Calculated properties

[r2SCAN+U] AgPdCrO4 (No. 74): elastic constant (C44) = 55.1 GPa, elastic constant (C55) = 40.2 GPa, elastic constant (C66) = 28.6 GPa
[r²SCAN] CaRhAl4 (No. 51): elastic constant (C11) = 140 GPa, elastic constant (C12) = 70.3 GPa, elastic constant (C13) = 44.5 GPa, elastic constant (C22) = 150 GPa, elastic constant (C23) = 51.4 GPa, elastic constant (C33) = 136 GPa